{"compound": "bcc silver", "method": "DFT-LDA", "density of states within about 0.2 eV of the Fermi level [states/eV per atom]": 0.287, "mean Fermi velocity [10⁵ m/s]": 13.61}
{"compound": "monoclinic CuZr", "space_group": "Cm, monoclinic", "system": "under uniaxial strain of +0.8% in the [100] direction", "method": "DFT (r2SCAN)", "density of states within about 0.2 eV of the Fermi level [states/eV per atom]": 0.897}
{"compound": "tetragonal Si5C", "space_group": "I-4m2, tetragonal", "system": "under uniaxial strain of -1% in the [001] direction", "method": "revTPSS", "density of states within about 0.2 eV of the Fermi level [states/eV per atom]": 0.053}
{"compound": "tetragonal ordered Sn0.6Ge0.4", "space_group": "P4/mbm, tetragonal", "method": "DFT (PBE)", "density of states within about 0.2 eV of the Fermi level [states/eV per atom]": 0.492}
{"compound": "orthorhombic ordered Zr0.5Ti0.5WSi2", "space_group": "Pmm2, orthorhombic", "system": "at 4 GPa", "method": "DFT-LDA", "density of states within about 0.2 eV of the Fermi level [states/eV per atom]": 0.414}
{"compound": "Tl2WCl6", "space_group": "Fm-3m", "method": "DFT (PBEsol)", "density of states within about 0.2 eV of the Fermi level [states/eV per atom]": 1.031, "shear modulus (Hill average) [GPa]": 9.65, "Young's modulus (Hill average) [GPa]": 25.40, "elastic constant C11 [GPa]": 31.27, "elastic constant C12 [GPa]": 18.89, "elastic constant C44 [GPa]": 12.99}
{"compound": "CsCl-type TiCo", "method": "LDA (VWN)", "remark": "doubtful", "density of states within about 0.2 eV of the Fermi level [states/eV per atom]": 1.389, "mean Fermi velocity [10⁵ m/s]": 3.184}
{"compound": "hexagonal La2Co2I", "space_group": "P-6m2, hexagonal", "method": "DFT (PBEsol)", "density of states within about 0.2 eV of the Fermi level [states/eV per atom]": 0.797}
{"compound": "orthorhombic ZrV4N5", "space_group": "Immm, orthorhombic", "method": "DFT (PBEsol)", "density of states within about 0.2 eV of the Fermi level [states/eV per atom]": 0.706}
{"compound": "orthorhombic CdSnS2", "space_group": "Pmm2, orthorhombic", "system": "in the PbSnS2 lattice", "method": "DFT (PBEsol)", "density of states within about 0.2 eV of the Fermi level [states/eV per atom]": 0.171}
{"compound": "hexagonal RuTiCN", "space_group": "P63mc, hexagonal", "method": "SCAN", "density of states within about 0.2 eV of the Fermi level [states/eV per atom]": 0.413}
{"compound": "orthorhombic TiVSi4", "space_group": "F222, orthorhombic", "system": "in the TiNbSi4 lattice", "method": "DFT (PBE)", "density of states within about 0.2 eV of the Fermi level [states/eV per atom]": 0.349}
{"compound": "trigonal NbWS3Te", "space_group": "P3m1, trigonal", "method": "DFT-LDA", "density of states within about 0.2 eV of the Fermi level [states/eV per atom]": 0.745}
{"compound": "BC8 germanium", "system": "(110) in-plane biaxial strain of +1.5%", "method": "DFT (PBEsol)", "density of states within about 0.2 eV of the Fermi level [states/eV per atom]": 0.203, "energy relative to the unstrained cell [meV/atom]": 3.804, "mean in-plane stress, positive in tension [GPa]": 1.915}
{"compound": "Zr2NbWC4", "space_group": "C2/m", "system": "-2.4% uniaxial strain along [100]", "method": "DFT (r2SCAN)", "density of states within about 0.2 eV of the Fermi level [states/eV per atom]": 0.341, "energy relative to the unstrained cell [meV/atom]": 10.02, "uniaxial stress, positive in tension [GPa]": -11.00}
{"compound": "orthorhombic PdCuAuSn", "space_group": "Pmm2, orthorhombic", "system": "(100) in-plane biaxial strain of -2.4%", "method": "r2SCAN+rVV10", "density of states within about 0.2 eV of the Fermi level [states/eV per atom]": 0.330}
{"compound": "monoclinic SnSi2CGe2", "space_group": "Cm, monoclinic", "method": "revPBE", "density of states within about 0.2 eV of the Fermi level [states/eV per atom]": 0.140}
{"compound": "rutile-type tungsten dioxide", "method": "DFT-LDA", "density of states within about 0.2 eV of the Fermi level [states/eV per atom]": 0.291}
{"compound": "hexagonal CoCu", "space_group": "P-6m2, hexagonal", "method": "DFT (r2SCAN)", "density of states within about 0.2 eV of the Fermi level [states/eV per atom]": 0.516, "mean Fermi velocity [10⁵ m/s]": 5.323, "spin polarisation near the Fermi level [%]": -44.69, "largest spin moment on one atom [μB]": 1.885}
{"compound": "PbSnGeTe4", "system": "sheet", "method": "DFT (PBEsol)", "density of states within about 0.2 eV of the Fermi level [states/eV per atom]": 0.521}
{"compound": "tetragonal CaMoO2S", "space_group": "P4/mmm, tetragonal", "method": "DFT (r2SCAN)", "density of states within about 0.2 eV of the Fermi level [states/eV per atom]": 0.430}
{"compound": "tetragonal HoOs2Sn2", "space_group": "I4/mmm, tetragonal", "method": "DFT (PBEsol)", "density of states within about 0.2 eV of the Fermi level [states/eV per atom]": 1.485, "spin polarisation near the Fermi level [%]": -46.42, "largest spin moment on one atom [μB]": 3.544}
{"compound": "rhombohedral CuAlCr2Se6", "space_group": "R3, rhombohedral", "method": "DFT (PBE)", "density of states within about 0.2 eV of the Fermi level [states/eV per atom]": 0.549, "spin polarisation near the Fermi level [%]": 51.14, "largest spin moment on one atom [μB]": 2.676}
{"compound": "monoclinic PdAg2Cu3Sn2", "space_group": "Pm, monoclinic", "system": "under uniaxial strain of -0.8% in the [100] direction", "method": "TPSS", "density of states within about 0.2 eV of the Fermi level [states/eV per atom]": 0.315}
{"compound": "orthorhombic TiMoCoAl", "space_group": "Pmmm, orthorhombic", "method": "DFT (PBEsol)", "density of states within about 0.2 eV of the Fermi level [states/eV per atom]": 1.106, "mean Fermi velocity [10⁵ m/s]": 2.956}
{"compound": "trigonal Co5PtNi4", "space_group": "P3m1, trigonal", "method": "DFT (PBE)", "density of states within about 0.2 eV of the Fermi level [states/eV per atom]": 1.021, "spin polarisation near the Fermi level [%]": -67.96, "largest spin moment on one atom [μB]": 1.819}
{"compound": "tetragonal Sr2NiVO6", "space_group": "P4/mmm, tetragonal", "method": "DFT (PBEsol)", "remark": "doubtful", "density of states within about 0.2 eV of the Fermi level [states/eV per atom]": 0.224}
{"compound": "monoclinic Hf2Ta3C5", "space_group": "C2/m, monoclinic", "system": "in the Ti2Ta3C5 lattice", "method": "DFT (r2SCAN)", "density of states within about 0.2 eV of the Fermi level [states/eV per atom]": 0.233}
{"compound": "TaPtS4", "space_group": "P2/m", "system": "at 0.5 GPa", "method": "r2SCAN+rVV10", "density of states within about 0.2 eV of the Fermi level [states/eV per atom]": 0.546}
{"compound": "NbWCo6", "space_group": "P-6m2", "system": "+2.4% biaxial strain in the (0001) plane, other dimensions held", "method": "r2SCAN+rVV10", "density of states within about 0.2 eV of the Fermi level [states/eV per atom]": 0.940}
{"compound": "trigonal PtWSe4", "space_group": "P3m1, trigonal", "method": "GFN1-xTB (tight binding)", "density of states within about 0.2 eV of the Fermi level [states/eV per atom]": 0.401}
{"compound": "tetragonal Zr2AgCuSi4", "space_group": "P-4m2, tetragonal", "system": "under uniaxial strain of -1% in the [110] direction", "method": "DFT (PBEsol)", "density of states within about 0.2 eV of the Fermi level [states/eV per atom]": 0.392, "energy relative to the unstrained cell [meV/atom]": 1.231, "uniaxial stress, positive in tension [GPa]": -2.607}